DFT results

When HfCl$_4$/HfSi(210) (Si termination, lattice parameters b < c < a) is calculated with rev-vdW-DF2, the nearest-neighbour Hf_ads–Si_surf distance is 2.66 angstrom, the shortest Hf-Hf bond length at the adsorbate/surface interface is 3.29 angstrom, the nearest-neighbour Cl_ads–Hf_surf distance is 2.52 angstrom and the d$_{max}$(Hf-Cl) within the adsorbate is 2.54 angstrom.